compound & space group & functional & result \\
\hline
NbO$_{4}$Tl & P2/c, monoclinic & r2SCAN shifted to the HSE06 gap & real part of the refractive index for E ∥ b at 589 nm 2.33; RI at 589 nm (along c) 2.40; n (E ∥ a, λ = 589 nm) 2.50 \\
KLiCeBr6 & P-31c & r2SCAN+rVV10 & Li–Br nearest-neighbor distance 2.74 Å; Ce–Br nearest-neighbor distance 2.79 Å; K–Br nearest-neighbor distance 3.22 Å \\
Mn2Fe4Al2C & P4/mmm & r2SCAN & ρλ product along the least favorable axis 14.4 ×10⁻¹⁶ Ω m²; spin polarisation of the current 51 % \\
Ti3SeBr7 & P3 & r2SCAN+U+rVV10 & average electron effective mass 15.00 m₀ \\
Mg2HfNbN4 & P2/m & r2SCAN & Nb–N nearest-neighbor distance 2.15 Å; Hf–N nearest-neighbor distance 2.19 Å; Mg–N nearest-neighbor distance 2.22 Å \\
Au$_{2}$MgZr & Fm$\bar{3}$m, cubic & r2SCAN & bulk elastic modulus 127 GPa \\
Ga$_{2}$MnMoO$_{8}$ & Cmmm, orthorhombic & r2SCAN+U & largest spin magnetic moment in an atom-centered sphere 2.58 μB \\
RbVBrCl4 & C2/m & r2SCAN+U+rVV10 shifted to the HSE06 gap & refractive index at 589 nm at 55° to the c axis 1.82; real part of the refractive index for E ∥ b at 589 nm 1.90; refractive index at 589 nm in a direction 30° from the a axis 1.98 \\
KFeGe2O6 & C2/c & r2SCAN+U & formation energy per atom -1.92 eV atom⁻¹ \\
orthorhombic rubidium ferrite & - & r2SCAN+U & mean Bader basin volume V$_{Bader}$ of Rb 24.2 Å³; mean Bader basin volume V$_{Bader}$ of Fe 9.7 Å³; mean Bader basin volume V$_{Bader}$ of O 16.7 Å³ \\
W2RuB2 & P4/mnc & r2SCAN & unscreened free-carrier plasma energy ħω_p 2.46 eV; minimum unscreened plasma energy over polarizations 2.19 eV; plasmonic quality factor −ε$_{1}$/ε$_{2}$ at 633 nm 0.17; solar absorptance at zero transmittance 37 %; light transmittance τ$_{v}$ of a 10 nm layer 15 %; spectral extent of optical hyperbolicity 0.00 eV \\
Br$_{10}$O$_{4}$Pb$_{9}$ & P4/n, tetragonal & r2SCAN+rVV10 shifted to the HSE06 gap & long-wavelength refractive index 2.30; high-frequency dielectric constant 5.31; n(589 nm) 2.42; optical anisotropy Δn in the long-wavelength limit 0.055; birefringence (λ = 589 nm) 0.072; Abbe's number 15 \\
In$_{4}$ScY$_{3}$ & P4/mmm, tetragonal & r2SCAN & bare plasma frequency ω$_{pl}$ 3.33 eV; root-mean-square Fermi velocity 4.69 ×10⁵ m/s; figure of merit ρ$_{0λ}$ 25.1 ×10⁻¹⁶ Ω m²; ħω_p,min 2.66 eV; maximum plasma energy ħω_p 3.62 eV; ρ$_{0λ}$ along the best axis 22.0 ×10⁻¹⁶ Ω m² \\
Na$_{2}$S$_{3}$Sn$_{2}$ & Cm, monoclinic & r2SCAN+rVV10 & average electron effective mass 0.90 m₀ \\
Au$_{4}$HfMn & C2/m, monoclinic & r2SCAN & electronic density of states N(E$_{F}$) with SO coupling 0.31 per eV per atom \\
Cl$_{6}$CsNpRb & P$\bar{3}$1c, trigonal & r2SCAN+rVV10 & Np local moment 2.86 μB \\
VCo5Ga2 & I4/mmm & r2SCAN & shear modulus 92.0 GPa; E 235 GPa; Poisson's coefficient ν 0.28; crystallographic density D$_{x}$ 8.64 g/cm^3; bulk modulus (K) 175 GPa; universal anisotropy factor A$_{U}$ 0.90 \\
Rh$_{3}$Sn$_{2}$Ti$_{2}$ & R3m, rhombohedral & r2SCAN & mean Bader charge on titanium atoms 1.48 e; mean Bader charge on rhodium atoms -1.16 e; mean Bader charge on tin atoms 0.27 e \\
BiPtSe & P3m1, trigonal & r2SCAN & C$_{abs}$/V of a small sphere in water (400–700 nm) 14 μm²/μm³; C$_{abs}$/V of a small sphere in water (700–1350 nm) 5.9 μm²/μm³ \\
TaRhIrZn & I-4m2 & r2SCAN & Rh–Zn nearest-neighbor distance 2.69 Å; Ta–Ir nearest-neighbor distance 2.69 Å; Ta–Rh nearest-neighbor distance 2.69 Å \\
CuY$_{2}$Zn$_{2}$ & C2/m, monoclinic & r2SCAN & mean Bader basin volume V$_{Bader}$ of Y 17.7 Å³; mean Bader basin volume V$_{Bader}$ of Cu 20.0 Å³; mean Bader basin volume V$_{Bader}$ of Zn 23.6 Å³ \\
NbO$_{4}$V & C222$_{1}$, orthorhombic & r2SCAN+U & electron occupation of the 4d subshell per niobium atom 2.5; band center ε_4d − E$_{VBM}$ of occupied Nb states -6.21 eV; electron occupation of the 3d subshell per vanadium atom 3.1; band center ε_3d − E$_{VBM}$ of occupied V states -2.56 eV; electron occupation of the 2p subshell per oxygen atom 4.9; band center ε_2p − E$_{VBM}$ of occupied O states -4.72 eV \\
InPd$_{4}$Ti$_{5}$ & Pmmm, orthorhombic & r2SCAN & N(E$_{F}$) 0.77 per eV per atom \\
CaFe$_{2}$P$_{2}$ & I4/mmm, tetragonal & r2SCAN & reflectivity (450 nm) 43 %; reflectivity (550 nm) 54 %; reflectivity (633 nm) 53 %; reflectivity (650 nm) 53 % \\